* In4GaBAs6 in P1, neutral As vacancy (site 5 of 6), 36-atom cell, from the pure elements: r²SCAN+D3(BJ) (remark: doubtful: it includes the strain energy of another functional's geometry) E_f 1.78 eV
* ordered Cd0.2Hg0.8S0.4Se0.6 in Imm2, (100)-oriented surface, 8.5 Å slab: DFT (PBEsol) E_vac − E_VBM 5.43 eV
* Mg2MnPd3 in P-3m1, (10-10) surface, 11.4 Å film: DFT (PBEsol) (remark: not the ground state) average nearest-neighbor distance 2.616 Å, film thickness (nucleus to nucleus) 10.27 Å, shortest nearest-neighbor distance 2.493 Å
* NiSrGe2 in R-3m: DFT (PBEsol) atomic volume 19.7 A^3/atom
* Y2Mg4Ca3, (0001) surface slab, ~10 Å thick, indexed on the ordered crystal's axes, outermost Ca replaced by Na: hybrid DFT (HSE06) calculated bandgap energy 0.00 eV
* ordered HfSb0.25As0.5P0.25 in P-6m2, In-on-Sb substitution (In_Sb), 1/4 substitution: hybrid DFT (HSE06) electronic density of states near the Fermi level (within about 0.4 eV) 0.304 states/eV per atom
* ScNaCs2H6 in Fm-3m, (110)-oriented surface, 9.4 Å slab: PET-MAD-S 1.6 (machine-learned potential) surface formation energy 0.40 J/m2
* In2Pd4LaSr9 in P1, intermediate defect pair: r²SCAN+SOC electronic density of states near the Fermi level (within about 0.4 eV) 0.593 states/eV per atom
* V2RhPd2 in I4/mmm, (110) surface, 5.7 Å film: r²SCAN+SOC (remark: doubtful: it includes the strain energy of another functional's geometry) surface formation energy 2.39 J/m2
* PdTe in R3m, (11-20)-oriented surface, 5.5 Å slab: hybrid DFT (HSE06) WF 5.05 eV
* ordered AlP0.75As0.25 in P-4m2, Ga-on-Al substitution (Ga_Al) (next to 4 P), 1/16 substitution: DFT (PBEsol) calculated maximum gap around the Fermi energy 1.272 eV, calculated energy separation between the highest filled and lowest empty states 1.272 eV
* Co3IrRu in Imm2: HISS net magnetic moment μ 1.65 μB/atom
* MoRb4S4 in P-43m, neutral S vacancy (V_S), 36-atom host supercell: DFT (r2SCAN) average outward relaxation of the first-neighbor shell around the defect 0.543 Å, greatest distance moved by any host atom 0.543 Å
* SiGe3C6 in Cm: DFT (r2SCAN) atomic volume 10.5 A^3/atom
* Ca2Pd6Si in R-3m, (0001) surface, 15.1 Å film: DFT (r2SCAN) surface formation energy 1.24 J/m2
* PdTa in P4/nmm, W-on-Pd substitution (W_Pd), W doping level: 12.5%: hybrid DFT (HSE06) electronic density of states near the Fermi level (within about 0.4 eV) 0.442 states/eV per atom
* ordered In2S1.5Se1.5 in C2: hybrid DFT (HSE06) calculated direct band gap 0.771 eV
* CaNi2RuO6 in R3, Os substituting for Ru, 1 in 4: hybrid DFT (HSE06) cell spin magnetic moment 24 Bohr magnetons, maximum site-projected spin moment 1.849 Bohr magnetons
* InZr5 in P-62m, Mo-on-Zr substitution (Mo_Zr) (next to 2 In and 10 Zr), 1/30 substitution: hybrid DFT (HSE06) ΔE_sub 1.02 eV
* FeC6N6H8O2 in C2/m, S-on-N substitution (S_N) (next to 2 C), 1/12 substitution: hybrid DFT (HSE06) (remark: doubtful) calculated maximum gap around the Fermi energy 1.588 eV
* Cd6SeTe5 in P3m1, neutral Cd vacancy (V_Cd) (site 4 of 6), 36-atom host supercell: DFT (LDA) cell spin magnetic moment 0.082 Bohr magnetons, maximum site-projected spin moment 0.009 Bohr magnetons
* Ag5F3Br2 in C2/m, neutral Ag vacancy (4-fold site), 30-atom cell, from the pure elements: DFT (PBEsol) E_f 0.27 eV
* Co3FeSc4 in I4/mmm, (100)-oriented surface, 4.3 Å slab: PBEsol+SOC net magnetic moment μ 0.34 μB/atom
* MgScHf in P4/nmm, (100) surface, 11.1 Å film: DFT (PBEsol) surface formation energy 1.43 J/m2
* ordered Ba2.5Ca0.5Mg2 in P4/mmm, (101)-oriented surface, 4.2 Å slab: hybrid DFT (HSE06) calculated bandgap energy 0.00 eV
* Sc2SrTe4 in P21/m, Ba-on-Sr substitution (Ba_Sr), 1/4 substitution: hybrid DFT (HSE06) calculated maximum gap around the Fermi energy 0.808 eV, calculated energy separation between the highest filled and lowest empty states 0.808 eV
* TiMgO3 in P-1, (010)-oriented surface, 9.7 Å slab: sX-LDA calculated bandgap energy 4.86 eV [lab value: bulk TiMgO3 (R-3): band gap 3.7 eV (298 K)]
* Zn2MgSeTe2 in P3m1: hybrid DFT (HSE06) calculated maximum gap around the Fermi energy 1.532 eV, calculated energy separation between the highest filled and lowest empty states 1.532 eV
* In5Hf2, (100) surface slab, thickness ≈ 10 Å, Zn substituted for the outermost In: rev-vdW-DF2 WF 4.12 eV
* W3TaS2Se6 in Pm, neutral Se vacancy (V_Se) (site 3 of 6), 24-atom simulation cell, with respect to the elemental phases: rVV10 E_f 2.39 eV
* Sn3Pb3Se2Te4 in Cm, neutral Pb antisite on the Te site (Pb_Te) (site 2 of 4), 36-atom host supercell: DFT (r2SCAN) average outward relaxation of the first-neighbor shell around the defect -0.054 Å, greatest distance moved by any host atom 0.295 Å
* V6Ge2P in P31m, neutral Ge-on-V antisite (13-fold site), 27-atom cell: hybrid DFT (HSE06) electronic density of states near the Fermi level (within about 0.4 eV) 0.560 states/eV per atom